Calculated properties

Task: estimate the RPBE result for diffusion of the pair of substitutional P and a vacancy on Ni sites along the Σ9 (221)[1-10] symmetric tilt grain boundary in CsCl-type NiAl (remark: not checked against measurements).
Answer: point-defect segregation energy from bulk NiAl (negative if exothermic) -1.61 eV